Lu2Bi4O9 [C2/m]
functional: r2SCAN
volume: 15.2 Å³ per atom